* LaCo9Ga4 (I4/mcm): r2SCAN net moment 1.0 μB/atom
* orthorhombic Ca-Pd-In compound Ca₂PdIn₃ (Pmm2): r2SCAN reflectance (450 nm) 49 %, reflectance (550 nm) 65 %, reflectance (633 nm) 59 %, reflectance (650 nm) 57 %
* tetragonal Sr₂MgAl₃Ge₄ (strontium magnesium aluminum germanide) (P-4m2): r2SCAN interband ε2 (0.5 eV) 27, interband ε2 (0.75 eV) 12, interband ε2 (1 eV) 8.0, interband ε2 (1.25 eV) 9.2, interband ε2 (1.5 eV) 8.8, interband ε2 (2 eV) 14
* cubic Mn-Ni-Ru-Sn compound MnNiRuSn (F-43m): r2SCAN unscreened plasma energy of free electrons 4.68 eV, lowest plasmon 14.28 eV, sunlight absorbed by an opaque piece 49 %, daylight through a 10 nm film 27 %, mean interband ε2 from 800 to 2500 nm 16
* CaMg30FeO32 (P4/mmm): HSE06 calculated band gap 3.8 eV
* rhombohedral Rb₃Ag₄Br₉ (rubidium silver bromide) (R-3m): r2SCAN+rVV10 absorption of a small sphere in water (400 to 700 nm) 3.7 μm²/μm³, absorption of a small sphere in water (700 to 1350 nm) 26 μm²/μm³
* Na3UNp2S6 (C2/m): r2SCAN nearest neighbours (U–S) 2.81 Å, nearest neighbours (Np–S) 2.83 Å, nearest neighbours (Na–S) 2.94 Å
* tetragonal Y-Ni-Zn compound YNi₂Zn₄ (P4₂/mnm): r2SCAN states at the Fermi level per eV per atom of its element (Y 4d) 0.74, states at the Fermi level per eV per atom of its element (Ni 3d) 0.40, states at the Fermi level per eV per atom of its element (Zn 3d) 0.009
* FeRhIr6 (P4/mmm): r2SCAN volume 14 Å³/atom
* La3Pt8Cu (R3m): r2SCAN reflectance (450 nm) 51 %, reflectance (550 nm) 54 %, reflectance (633 nm) 51 %, reflectance (650 nm) 51 %
* orthorhombic La₂Rh₂Sb (lanthanum rhodium antimonide) (Immm): r2SCAN reflectance (450 nm) 45 %, reflectance (550 nm) 49 %, reflectance (633 nm) 46 %, reflectance (650 nm) 46 %
* triclinic Mg₂InWO₆ (magnesium indium tungsten oxide) (P1): r2SCAN+U volume 11 Å³/atom
* orthorhombic Ca-Ni-Cu-Ga compound Ca₂NiCuGa (Imm2): r2SCAN calculated band gap 0.0 eV
* orthorhombic V₃Ru₄Ge (vanadium ruthenium germanide) (Pmmm): r2SCAN volume 13 Å³/atom
* Sc4Ni2Cu (R-3m): r2SCAN plasma frequency 3.59 eV, rms Fermi velocity 3.52 ×10⁵ m/s, resistivity times mean free path 14.1 ×10⁻¹⁶ Ω m², lowest plasma frequency 3.54 eV, highest plasma frequency 3.68 eV, resistivity times mean free path along best axis 13.1 ×10⁻¹⁶ Ω m²
* Y3RhIn5 (P-62m): r2SCAN bulk modulus 77 GPa